{"compound": "orthorhombic Hf2SrBaO6", "space_group": "Cmcm, #63", "method": "r2SCAN, of the electrons alone, at long wavelengths", "optical index n": 2.053, "birefringence": 0.016}
{"compound": "rhombohedral PtSr2", "space_group": "R-3m, #166", "method": "r2SCAN meta-GGA", "bandwidth of hyperbolic dispersion [eV]": 0.00, "chroma": 29, "CIELAB lightness": 74, "a*": 10, "b* (yellowness/blueness)": 28, "plasma energy (minimum over polarisation directions) [eV]": 2.71}
{"compound": "orthorhombic InLuKF7", "space_group": "Amm2, #38", "method": "r2SCAN meta-GGA", "remark": "without LO-TO splitting", "highest phonon wavenumber at q = 0 (without LO–TO splitting) [cm⁻¹]": 543}
{"compound": "monoclinic NaAsTe2", "space_group": "P2_1, #4", "method": "at 0 K, r2SCAN+rVV10", "maximum r_ij^S [pm/V]": 17.68, "maximum n³r (clamped) [pm/V]": 788.1, "clamped n³r/ε in the optimal direction (ε parallel to the applied field) [pm/V]": 54.73}
{"compound": "alpha-stannous selenide", "lab value": "density 6.179 g/cm³", "method": "rev-vdW-DF2", "volumetric mass density [g cm⁻³]": 6.02, "energy above the convex hull of competing phases [meV atom⁻¹]": -93}
{"compound": "AlB2-type yttrium disilicide", "lab value": "density 4.265 g/cm³ (hexagonal, X-ray)", "method": "r2SCAN meta-GGA", "volumetric mass density [g cm⁻³]": 4.20, "energy above the convex hull of competing phases [meV atom⁻¹]": 94, "atomization energy per atom [eV/atom]": 5.03, "electronic density of states at the Fermi level N(E_F) [per eV per atom]": 0.61}
{"compound": "ScHf2Ti5N8", "space_group": "I4/mmm", "system": "wavelength: 633, thickness: 10", "method": "DFT (PBEsol)", "a*": 8, "b* (yellowness/blueness)": 58, "chroma": 59, "solar absorptivity of a planar surface [%]": 28, "luminous transmittance in daylight (10 nm film) [%]": 74, "bandwidth of hyperbolic dispersion [eV]": 0.00}
{"compound": "monoclinic CrSb2S4Br", "space_group": "C2/m, #12", "method": "r2SCAN+rVV10", "volumetric mass density [g cm⁻³]": 4.58, "energy above the convex hull of competing phases [meV atom⁻¹]": 30, "atomization energy per atom [eV/atom]": 3.50}
{"compound": "hexagonal Zn3Pd2Lu", "space_group": "P6/mmm, #191", "method": "DFT (PBE)", "calculated E_g [eV]": 0.00}
{"compound": "Rb2Te5", "space_group": "C2/m", "method": "r2SCAN meta-GGA", "ε_inf": 11.82}
{"compound": "orthorhombic LaB2C4", "space_group": "Cmmm, #65", "method": "PBEsol, at 300 K with vibrations", "V(300 K) from PBEsol including phonons [Å^3/atom]": 11.36}
{"compound": "orthorhombic K4H4O", "space_group": "Fmm2, #42", "method": "HSE06 hybrid DFT", "calculated minimum direct band gap [eV]": 4.75}
{"compound": "fluorite-type rhodium dihydride", "method": "r2SCAN meta-GGA", "formation energy per atom [eV/atom]": 0.00}
{"compound": "orthorhombic BaSrTi2O6 (BST 50/50)", "space_group": "Amm2, #38", "method": "DD-r2SCANH with spin-orbit coupling", "difference between the lowest direct and fundamental band gaps (E_dir − E_g) in DD-r2SCANH [eV]": 0.27}
{"compound": "rhombohedral Sn2CdCaO6", "space_group": "R3, #146", "method": "HSE06 hybrid DFT", "calculated minimum direct band gap [eV]": 3.19, "volumetric mass density [g cm⁻³]": 6.19, "energy above the convex hull of competing phases [meV atom⁻¹]": 59}
{"compound": "hexagonal IrThP", "space_group": "P-6m2, #187", "method": "r2SCAN, for the best-conducting or the mean polarisation", "lowest plasmon excitation energy (polarization-averaged or polarized along the best-conducting direction) [eV]": 15.89}
{"compound": "cubic TaAu3Te4", "space_group": "P-43m, #215", "system": "temperature: 300, bands: hse06, carriers: electrons, doping: 19", "method": "AMSET without the carriers' screening of phonons (r2SCAN's bands fitted to HSE06's, with spin-orbit coupling)", "Seebeck coefficient calculated with AMSET at 300 K and an electron concentration of 10¹⁹ cm⁻³ [μV K⁻¹]": -548, "(S²σ)_max (n-type, T = 300 K, AMSET) [μW/(cm K²)]": 27.6, "maximum n-type thermoelectric figure of merit at 300 K for an assumed κ_L": 0.64}
{"compound": "triclinic MgBaAs2O7", "space_group": "P-1, #2", "method": "r2SCAN+rVV10", "mean atomic volume [Å^3/atom]": 14.2}
{"compound": "Ba2CaPbF8", "space_group": "P4/mmm", "method": "r2SCAN meta-GGA", "net magnetization [μ_B/atom]": 0.00}
{"compound": "CaY4Co2", "space_group": "P-3m1", "method": "r2SCAN meta-GGA", "mean atomic volume [Å^3/atom]": 28.9}
{"compound": "tetragonal CuSrO2", "method": "r2SCAN meta-GGA", "mean atomic volume [Å^3/atom]": 13.2}
{"compound": "cubic sodium chlorate", "method": "r2SCAN meta-GGA", "calculated E_g [eV]": 6.23}
{"compound": "monoclinic NbO2F (niobium dioxide fluoride)", "space_group": "Cc, #9", "lab value": "NbO2F (cubic, Pm-3m): density 4 g/cm³ (298 K)", "method": "r2SCAN meta-GGA", "volumetric mass density [g cm⁻³]": 4.03, "atomization energy per atom [eV/atom]": 6.31}
{"compound": "orthorhombic Pt2LiNa", "space_group": "Imm2, #44", "method": "r2SCAN meta-GGA", "mean atomic volume [Å^3/atom]": 15.2}